Calculated properties

formula	symmetry	system	theory	remark	result
MgHg₃ZnTe₅	Imm2	-	r²SCAN+rVV10	-	calculated maximum gap around the Fermi energy 0.490 eV; calculated occupied-unoccupied gap 0.490 eV
rubidium aluminate	Pna2₁	(010) facet, 11.9 Å thick layer	DFT-PBE	-	surface energy σ 1.0 J/m²
In2GaAs2Sb	P3m1	-	DFT-PBEsol	-	a-axis length 4.308 Å; c-axis length 10.62 Å
Pt2Al9	P21/c	(001) surface, 13.2 Å film	WC	doubtful: it includes the strain energy of another functional's geometry	surface energy σ 1.5 J/m²
InAlAsP	Cm	-	PET-OMAD-S (machine-learned potential)	-	heat of formation -0.3 eV per atom
alpha-cristobalite SiO2	P41212	(100) surface, 5.1 Å film	DFT-PBE	-	mean distance to the closest neighbouring atom 1.647 Å; separation of the film's two opposite outermost atomic planes 2.171 Å; minimum interatomic distance 1.634 Å
rhombohedral SbI3	R-3	sheet, 1 layer	r²SCAN+D3(BJ)	-	hole effective mass (harmonic mean over directions) 1.371 mₑ
Hf₂SnTe₆	P3̄m1	In_Sn, substitution level 1/4	PET-OMat-S (machine-learned potential)	doubtful: it includes the strain energy of another functional's geometry	energy of substitution 0.1 eV
ScInGa₂Se₆	P3̄m1	As_Se (next to 3 Ga), substitution level 1/18	DFT-r2SCAN	doubtful	c-axis length 18.54 Å
GeSi₂C₂Sn	P3m1	As_Sn (site 1 of 2), x_As = 25%	DFT-PBE	-	electronic density of states near the Fermi level (within about 0.4 eV) 0.145 states/eV per atom
3R-MoSSe	R3m	sheet, 1 layer	PBE+D3(BJ)	-	cleaving energy 0.6 J/m²
magnesium phosphide	P3̄m1	(112̄0) facet, 6.2 Å thick layer	DFT-PBE	-	IP 4.6 eV